Computed values

| Compound | System | Functional | Remark | Result |
|---|---|---|---|---|
| amorphous In-Ga-Zn-O (In:Ga:Zn = 5:1:6) | Zn atom (bonded to 4 O; to 5 O without the defect; 2.38 Å from the defect) at an O vacancy holding one H (charge +1; as H on metal; the missing O was bonded to 2 In and 2 Zn; nearest metals Zn at 2.0 Å, In at 2.3 Å, Zn at 2.4 Å, In at 2.5 Å and Zn at 2.9 Å) | LAK on r²SCAN geometries | such values missed their lab check; a learned potential made the glass | ⁶⁷Zn NQCC (C_Q) 48.3 MHz |
| amorphous ternary oxide containing indium and zinc in a mole ratio of 1 to 3 | Zn atom (neighbours O at 1.93, 1.93 and 2.03 Å; H at 1.60 Å; nearest metal Zn at 2.62 Å; 1.6 Å from the defect) at an O vacancy holding one H (charge +1; as H on metal; the missing O was bonded to 2 In and 2 Zn; nearest metals Zn at 1.8 Å, Zn at 2.3 Å, In at 2.5 Å, In at 2.6 Å and Zn at 2.8 Å) | HSE06 on r²SCAN geometries | such values missed their lab check; a learned potential made the glass | ⁶⁷Zn NQCC (C_Q) 15.8 MHz; asymmetry parameter η of the electric field gradient tensor 0.84 |
| low-density amorphous InGaZnO<sub>4</sub> (5.24 g/cm³) | Zn atom (bonded to 4 O at 1.91 to 2.22 Å), sample 3, generated by quenching, no defect introduced | r²SCAN with semicore states | such values missed their lab check; a learned potential made the glass; the sign means little, as η is near 1 | ⁶⁷Zn NQCC (C_Q) 32.4 MHz |
| amorphous In-Ga-Zn-O (In:Ga:Zn = 4:2:3) | Zn atom (bonded to 5 O; 3.16 Å from the defect) at interstitial H (charge -1; as H on metal; nearest metals In at 1.8 Å, In at 2.1 Å, Zn at 2.5 Å, Ga at 2.5 Å and Zn at 3.2 Å) | HSE06 on r²SCAN geometries | such values missed their lab check; a learned potential made the glass; usually not the lowest form at this charge | ⁶⁷Zn NQCC (C_Q) -14.5 MHz |
| amorphous In-Ga-Zn-O (In:Ga:Zn = 1:1:4) | Zn atom (bonded to 4 O at 1.92 to 2.03 Å), sample 3, generated by quenching, no defect introduced | r2SCAN | such values missed their lab check; a learned potential made the glass | ⁶⁷Zn NQCC (C_Q) -18.2 MHz; asymmetry parameter η of the electric field gradient tensor 0.34 |
| amorphous In-Ga-Zn oxide (In:Ga:Zn = 3:1:2) | Zn atom (bonded to 5 O; to 4 O without the defect; 3.11 Å from the defect) at interstitial H (charge -1; as a hydroxyl; nearest metals Ga at 2.4 Å, In at 2.6 Å, Zn at 2.7 Å, In at 2.7 Å and In at 2.9 Å) | HSE06 on r²SCAN geometries | such values missed their lab check; a learned potential made the glass; metals trap two of the electrons, and in HSE06 such forms are almost never as stable as charge +1; includes a lasting rearrangement of the glass | ⁶⁷Zn NQCC (C_Q) 23.0 MHz |
| amorphous In-Ga-Zn oxide (In:Ga:Zn = 2:1:1) | Zn atom (bonded to 4 O; 3.49 Å from the defect) at an O vacancy (charge 0; the missing O was bonded to 2 Ga and 1 Zn; nearest metals Zn at 1.5 Å, Ga at 1.6 Å, Ga at 2.3 Å, Ga at 2.5 Å and Ga at 3.4 Å) | LAK on r²SCAN geometries | such values missed their lab check; a learned potential made the glass; the sign means little, as η is near 1 | ⁶⁷Zn NQCC (C_Q) 5.9 MHz |
| amorphous In-Ga-Zn-O (In:Ga:Zn = 1:3:6) | Zn atom (bonded to 4 O at 1.92 to 2.01 Å), sample 3, generated by quenching, no defect introduced | r2SCAN | such values missed their lab check; a learned potential made the glass; the sign means little, as η is near 1 | ⁶⁷Zn NQCC (C_Q) -13.1 MHz; asymmetry parameter η of the electric field gradient tensor 0.97 |
| amorphous ternary oxide containing indium and zinc in a mole ratio of 1 to 5 | Zn atom (bonded to 4 O at 1.92 to 2.06 Å) (the higher in coupling of 2 such), sample 1, generated by quenching, no defect introduced | HSE06 on r²SCAN geometries | such values missed their lab check; a learned potential made the glass | ⁶⁷Zn NQCC (C_Q) 26.8 MHz |
| amorphous In-Ga-Zn oxide (In:Ga:Zn = 4:1:1) | Zn atom (bonded to 4 O; 3.07 Å from the defect) at an O vacancy holding one H (charge -1; as H on metal; the missing O was bonded to 3 In and 1 Zn; nearest metals Ga at 1.7 Å, In at 1.7 Å, In at 2.5 Å, In at 2.9 Å and Zn at 3.2 Å) | LAK on r²SCAN geometries | such values missed their lab check; a learned potential made the glass; metals trap two of the electrons, and in HSE06 such forms are almost never as stable as charge +1 | ⁶⁷Zn NQCC (C_Q) -13.8 MHz |
| amorphous In-Ga-Zn-O (In:Ga:Zn = 1:1:2) | Zn atom (bonded to 4 O at 1.97 to 2.02 Å), sample 5, generated by quenching, no defect introduced | HSE06 on r²SCAN geometries | such values missed their lab check; a learned potential made the glass | ⁶⁷Zn NQCC (C_Q) -10.9 MHz |
| amorphous ternary oxide containing gallium and zinc in a mole ratio of 1 to 5 | Zn atom (bonded to 4 O at 1.91 to 2.05 Å) (the higher in coupling of 2 such), sample 2, generated by quenching, no defect introduced | LAK on r²SCAN geometries | such values missed their lab check; a learned potential made the glass | ⁶⁷Zn NQCC (C_Q) 17.5 MHz |
| amorphous In-Ga-Zn-O (In:Ga:Zn = 5:1:3) | Zn atom (bonded to 4 O; 3.66 Å from the defect) at interstitial H (charge +1; as a hydroxyl; nearest metals In at 2.3 Å, In at 2.5 Å, In at 2.6 Å, Ga at 2.6 Å and In at 3.2 Å) | r2SCAN | such values missed their lab check; a learned potential made the glass | ⁶⁷Zn NQCC (C_Q) -24.4 MHz; asymmetry parameter η of the electric field gradient tensor 0.47 |
| amorphous ternary oxide containing gallium and zinc in a mole ratio of 1 to 2 | Zn atom (bonded to 4 O; 2.78 Å from the defect) at an O vacancy holding one H (charge -1; as H on metal; the missing O was bonded to 2 Ga and 2 Zn; nearest metals Ga at 1.8 Å, Zn at 2.6 Å, Zn at 2.8 Å, Zn at 3.3 Å and Zn at 3.4 Å) | HSE06 on r²SCAN geometries | such values missed their lab check; a learned potential made the glass; metals trap two of the electrons, and in HSE06 such forms are almost never as stable as charge +1; includes a lasting rearrangement of the glass | ⁶⁷Zn NQCC (C_Q) 29.6 MHz |
| amorphous In-Ga-Zn-O (In:Ga:Zn = 3:1:1) | Zn atom (bonded to 4 O at 1.97 to 2.11 Å), sample 3, generated by quenching, no defect introduced | r2SCAN | such values missed their lab check; a learned potential made the glass | ⁶⁷Zn NQCC (C_Q) 35.4 MHz; asymmetry parameter η of the electric field gradient tensor 0.42 |
| amorphous ternary oxide containing indium and zinc in a mole ratio of 1 to 2 | Zn atom (bonded to 3 O; to 4 O without the defect; 2.28 Å from the defect) at an O vacancy holding one H (charge -1; as H on metal; the missing O was bonded to 1 In and 3 Zn; nearest metals In at 1.9 Å, Zn at 1.9 Å, Zn at 2.3 Å, Zn at 2.4 Å and Zn at 3.6 Å) | r2SCAN | such values missed their lab check; a learned potential made the glass; it may ionize in a larger cell; metals trap two of the electrons, and in HSE06 such forms are almost never as stable as charge +1 | ⁶⁷Zn NQCC (C_Q) 22.5 MHz; asymmetry parameter η of the electric field gradient tensor 0.86 |